According to DFT-PBEsol, HgMg4Te5 in I-4 has a hole effective mass mh* harmonically averaged over directions of 0.342 m_0.
At the DFT-PBE level, cubic scandium oxide in Ia-3, cubic (remark: doubtful) shows a hole effective mass mh* harmonically averaged over directions of 1.655 m_0.
According to r2SCAN+D3(BJ), Sc₃GaCdZnO₈ in R3m, rhombohedral (constrained to the ZnCdGaAl₃O₈ lattice) has a hole effective mass mh* harmonically averaged over directions of 1.015 m_0.
According to DFT (LDA), Li2FCl in P4/mmm (remark: doubtful) has a hole effective mass mh* harmonically averaged over directions of 0.858 m_0.
According to DFT-PBEsol, Ta₂O₅ (tantalum pentoxide) in C2/m, monoclinic has a hole effective mass mh* harmonically averaged over directions of 2.181 m_0.
According to mBJ, ordered LiTa₀.₅Nb₀.₅O₃ in P4/m, tetragonal (remark: doubtful) has a hole effective mass mh* harmonically averaged over directions of 1.998 m_0.
At the LAK level, YScTaNbO8 in P2 (-3.6% uniaxial strain along [001], other dimensions held) shows a hole effective mass mh* harmonically averaged over directions of 1.842 m_0.
According to DFT-PBE, ordered GeSn₁.₅Si₀.₅N₄ in Pm, monoclinic (ε_biax = +1.5% in the (100) plane) (remark: doubtful) has a hole effective mass mh* harmonically averaged over directions of 2.265 m_0.
At the DFT (r2SCAN) level, HfGe₂SiO₈ in Pmmm, orthorhombic shows a hole effective mass mh* harmonically averaged over directions of 1.769 m_0.
At the LAK level, ordered Sn₀.₄Si₀.₆C in P3m1, trigonal shows a hole effective mass mh* harmonically averaged over directions of 0.540 m_0.
According to DFT (r2SCAN), SnGe3O8 in P2 (+2% uniaxial strain along [001]) (remark: doubtful) has a hole effective mass mh* harmonically averaged over directions of 2.021 m_0.
At the DFT-PBEsol level, ordered Ga₀.₅Al₀.₅Sb in R3m, rhombohedral (uniaxial [11-20] strain of -4.5%, laterally clamped) (remark: doubtful: the gap is so narrow that the bands may be inverted) shows a hole effective mass mh* harmonically averaged over directions of 0.082 m_0.
According to DFT-PBE, ordered BaZr₀.₅Ti₀.₅O₃ in Pmm2, orthorhombic (ε_biax = +1% in the (010) plane) (remark: doubtful) has a hole effective mass mh* harmonically averaged over directions of 1.394 m_0.
At the DFT-PBEsol level, pyrochlore indium germanate (ε_biax = +3.6% in the (001) plane) (remark: doubtful) shows a hole effective mass mh* harmonically averaged over directions of 1.153 m_0.
At the DFT (LDA) level, Cs2PbGeO4 in C2 (remark: doubtful) shows a hole effective mass mh* harmonically averaged over directions of 3.896 m_0.
According to DFT-PBEsol, TiO2 in Pnma (remark: doubtful) has a hole effective mass mh* harmonically averaged over directions of 2.977 m_0. In the lab, TiO2 (anatase, I41/amd) shows a hole mass of 0.8 m_e.
According to DFT (r2SCAN), ordered Mg₂Ge₀.₅Si₀.₅O₄ in P3m1, trigonal has a hole effective mass mh* harmonically averaged over directions of 3.832 m_0.
According to GLLB-SC, ordered Sn₀.₅Si₀.₅O₂ in P-42₁m, tetragonal (constrained to the SnGeO₄ lattice) has a hole effective mass mh* harmonically averaged over directions of 2.643 m_0.
At the GLLB-SC level, a nanosheet of MoSeTe (+3.6% in-plane biaxial strain) (remark: doubtful) shows a hole effective mass mh* harmonically averaged over directions of 0.544 m_0.
At the DFT-PBE level, Al₃GaIn₂N₆ in P31m, trigonal (uniaxial strain ε = +2.4% along [0001]) shows a hole effective mass mh* harmonically averaged over directions of 0.437 m_0, a strain energy Es of 6.305 meV per atom and a uniaxial stress σ (positive in tension) of 6.862 GPa.
According to PBEsol+D3(BJ), Al₃P₂As in P3m1, trigonal has a hole effective mass mh* harmonically averaged over directions of 0.314 m_0, a Hill shear modulus of 43.35 GPa, a Hill-averaged Young's modulus of 111.4 GPa, an elastic modulus C11 of 153.0 GPa and an elastic modulus C12 of 57.51 GPa.
According to DFT-PBEsol, SnZnMgSe₄ in Ama2, orthorhombic has a hole effective mass mh* harmonically averaged over directions of 0.371 m_0 and a total energy with respect to the I-4-ordered phase of 4.549 meV per atom.
According to DFT-PBEsol, a nanosheet of GeBi₂Te₄ (remark: doubtful: the gap is so narrow that the bands may be inverted) has a hole effective mass mh* harmonically averaged over directions of 0.452 m_0.
According to DFT-PBE, Ge₅Si₉ in R3m, rhombohedral has a hole effective mass mh* harmonically averaged over directions of 0.158 m_0, a Hill shear modulus of 57.50 GPa, a Hill-averaged Young's modulus of 138.6 GPa, an elastic modulus C11 of 162.7 GPa and an elastic modulus C12 of 41.15 GPa.